* surface reaction SiH₄* + Br* → SiH₃* + HBr* on the Si-terminated (111) surface of C54 TiSi₂: harmonic transition-state theory on r²SCAN+rVV10//rev-vdW-DF2 (remark: the same calculation in rev-vdW-DF2 missed its lab check on barriers) log10(k_rev/s⁻¹) at 300 °C, per site at unit coverages 10.7
* reaction Al(CH₃)₃Cl* + Rh(PF₃)₂* → Rh(CH₃)(PF₃)₂* + Al(CH₃)₂Cl* on the Al/Rh-terminated RhAl(110) surface: harmonic transition-state theory on rev-vdW-DF2 (remark: this method missed its lab check on barriers; only an estimate, as no saddle converged; further bonds break past the saddle) log10(k_rev/s⁻¹) at 300 °C, per site at unit coverages 0.9
* surface reaction HCl_ad → Cl_ad + H_ad on Rh(111) in the presence of 6.0 preadsorbed N per nm², cell cross-section 1.01 nm^2: harmonic transition-state theory on optB88-vdW//rev-vdW-DF2 (remark: the same calculation in rev-vdW-DF2 missed its lab check on clean surfaces' barriers; the layer rearranges into a lower form than its reference; the layer has a lower arrangement that the search missed) log10(k_rev/s⁻¹) at 300 °C, per site at unit coverages 8.4
* Mo(CO)₆* → Mo(CO)₅* + CO* on hex. MoSi₂(10-11) (Si-term.): harmonic transition-state theory on rev-vdW-DF2 (remark: this method missed its lab check on barriers; the surface itself rearranges) log10(k_rev/s⁻¹) at 300 °C, per site at unit coverages -7.5
* CNH(ads) → NH(ads) + C(ads) on Si-terminated TaSi₂(10-12): harmonic transition-state theory on r²SCAN+rVV10//rev-vdW-DF2 (remark: the same calculation in rev-vdW-DF2 missed its lab check on barriers; the surface itself rearranges; the barrier may be far too high, as the path may not begin at the reactant's lowest pose) log10(k_rev/s⁻¹) at 300 °C, per site at unit coverages -2.2
* WO₂Cl₂(a) → WOCl₂(a) + O(a) on the W(110) facet: harmonic transition-state theory on rev-vdW-DF2 (remark: this method missed its lab check on barriers; the saddle has no imaginary mode on a rigid slab; it probably has a faster way to split; further bonds break past the saddle) log10(k_rev/s⁻¹) at 300 °C, per site at unit coverages 4.6, log10 of the fraction of gas-phase collisions with the surface that lead to reaction at 300 °C 0.0
* the reaction CH2C* → CH2* + C* on Al/Sc-terminated Al3Sc(111): harmonic transition-state theory on rev-vdW-DF2 (remark: this method missed its lab check on barriers; an adsorbed atom has sunk below the surface) log10(k_rev/s⁻¹) at 300 °C, per site at unit coverages -6.2
* reaction Mo(N(CH3)2)* → Mo* + N(CH3)2* on Mo(110) precovered with 10.7 O per nm², cell cross-section 1.12 nm^2: harmonic transition-state theory on rev-vdW-DF2 (remark: this method missed its lab check on clean surfaces' barriers; the layer has a lower arrangement that the search missed; the barrier may be too high, as the path starts above the reactants' lowest state; the layer rearranges into a higher form than its reference, and a lower one may exist) log10(k_rev/s⁻¹) at 300 °C, per site at unit coverages 2.6
* elementary step hfac* + CH₃CH₂OH* → H(hfac)* + CH₃CH₂O* over Cu(111), Hhfac: hexafluoroacetylacetone (enol), hfac: hexafluoroacetylacetonate: harmonic transition-state theory on rev-vdW-DF2 (remark: this method missed its lab check on barriers) log10(k_rev/s⁻¹) at 300 °C, per site at unit coverages 10.5
* CCCC(ads) → CCC(ads) + C(ads) on Si-terminated NbSi₂(10-12): harmonic transition-state theory on r²SCAN+rVV10//rev-vdW-DF2 (remark: the same calculation in rev-vdW-DF2 missed its lab check on barriers; the surface itself rearranges; a lower minimum than the products' lies just after the saddle) log10(k_rev/s⁻¹) at 300 °C, per site at unit coverages 3.0
* Ru(CO)₅(ads) → Ru(CO)₄(ads) + CO(ads) on Ru(0001): harmonic transition-state theory on r²SCAN+rVV10//rev-vdW-DF2 (remark: the same calculation in rev-vdW-DF2 missed its lab check on barriers; it probably has a faster way to split; a reactant or product has no intact minimum) log10(k_rev/s⁻¹) at 300 °C, per site at unit coverages 10.1
* the reaction B2* → 2 B* on Co/Si-terminated CoSi(100): harmonic transition-state theory on rev-vdW-DF2 (remark: this method missed its lab check on barriers; the saddle has no imaginary mode on a rigid slab; a lower path, on which other bonds change too, may exist; the barrier may be far too high, as the path may not begin at the reactant's lowest pose) log10(k_rev/s⁻¹) at 300 °C, per site at unit coverages 11.3
* splitting of surface-bound MoOBr₄ into surface-bound MoBr₄ and one oxygen adatom on the (001) face of beta-Mo₂N terminated by molybdenum and nitrogen: harmonic transition-state theory on r²SCAN+rVV10//rev-vdW-DF2 (remark: the same calculation in rev-vdW-DF2 missed its lab check on barriers; may include the slab's own magnetism; the path may rise further; a much lower path may exist; only an estimate, as no saddle converged; further bonds break past the saddle) log10(k_rev/s⁻¹) at 300 °C, per site at unit coverages -7.0
* C₂H₅(a) → CH₃(a) + CH₂(a), Ti₅Si₃(0001), Si/Ti termination: harmonic transition-state theory on optB88-vdW//rev-vdW-DF2 (remark: the same calculation in rev-vdW-DF2 missed its lab check on barriers; its magnetic state may differ from rev-vdW-DF2's; the program warned about an electronic state) log10(k_rev/s⁻¹) at 300 °C, per site at unit coverages -1.9
* cleavage of SiH₃CH₃* into CH₃* and SiH₃* on PtSi(011) terminated by Si (axis convention b < a < c): harmonic transition-state theory on RPBE//rev-vdW-DF2 log10(k_rev/s⁻¹) at 300 °C, per site at unit coverages -13.0, log10 of the fraction of gas-phase collisions with the surface that lead to reaction at 300 °C -18.3
* the reaction SiH3OC(CH3)(CHC(CH3)(O))* → SiH2OC(CH3)(CHC(CH3)(O))* + H* on Sc/Si-terminated ScSi(010) (axes c < a < b): harmonic transition-state theory on rev-vdW-DF2 (remark: this method missed its lab check on barriers; the program warned about an electronic state; it probably has a faster way to split) log10(k_rev/s⁻¹) at 300 °C, per site at unit coverages 7.8
* reaction Al(hfac)I* → AlI* + hfac* on Al-terminated θ-CuAl2(001), hfac: hexafluoroacetylacetonate: harmonic transition-state theory on r²SCAN+rVV10//rev-vdW-DF2 (remark: the same calculation in rev-vdW-DF2 missed its lab check on barriers; the surface itself rearranges; the saddle has no imaginary mode on a rigid slab) log10(k_rev/s⁻¹) at 300 °C, per site at unit coverages 9.3
* bond scission of adsorbed Si₃H₈ that gives SiH₃SiH₂* and SiH₃* on Si-terminated WSi₂(112) with the tetragonal crystal structure: harmonic transition-state theory on RPBE//rev-vdW-DF2 log10(k_rev/s⁻¹) at 300 °C, per site at unit coverages -6.7, log10 of the fraction of gas-phase collisions with the surface that lead to reaction at 300 °C -13.5
* O₂* → 2 O* on Al/Ni-terminated NiAl(110): harmonic transition-state theory on RPBE//rev-vdW-DF2 (remark: it probably has a faster way to split; no saddle, as the path falls straight to the products; a reactant or product has no intact minimum) log10(k_rev/s⁻¹) at 300 °C, per site at unit coverages -24.9
* AlHCl(a) → AlCl(a) + H(a) on the Ir(111) facet: harmonic transition-state theory on optB88-vdW//rev-vdW-DF2 (remark: the same calculation in rev-vdW-DF2 missed its lab check on barriers) log10(k_rev/s⁻¹) at 300 °C, per site at unit coverages 12.3
* MoO₂Cl₂(a) + Si(a) → MoO₂Cl(a) + SiCl(a) on Mo₅Si₃(110) (Si-terminated): harmonic transition-state theory on optB88-vdW//rev-vdW-DF2 (remark: the same calculation in rev-vdW-DF2 missed its lab check on barriers) log10(k_rev/s⁻¹) at 300 °C, per site at unit coverages 3.4
* SiF₂I* → SiFI* + F* on Ni/Si-terminated NiSi(111): harmonic transition-state theory on RPBE//rev-vdW-DF2 (remark: the surface itself rearranges; an adsorbate has partly split) log10(k_rev/s⁻¹) at 300 °C, per site at unit coverages 2.1
* reaction CoCp(CO)2* → Co(cyclo[CCHCHCHCH])(CO)2* + H* on Si-terminated CoSi2(111) precovered with 1.3 Co(Cp) per nm², cell cross-section 1.49 nm^2: harmonic transition-state theory on rev-vdW-DF2 (remark: this method missed its lab check on clean surfaces' barriers) log10(k_rev/s⁻¹) at 300 °C, per site at unit coverages 6.5, log₁₀ of the reaction probability per gas-surface collision at 300 °C, without blocking by the layer -0.7